DFT results

Formula  Case  Theory  Remark  Electric quadrupole coupling constant C_Q of the O-17 nucleus [MHz]  Asymmetry η_Q of the quadrupole coupling tensor
InGaZnO₄ (amorphous, quench rate = 270 K/ps)  O atom (bonded to 1 Ga and 2 Zn at 1.77 to 1.91 Å), defect-free, quenched sample 5  r2SCAN  such values missed their lab check; a learned potential made the glass  4.04  0.88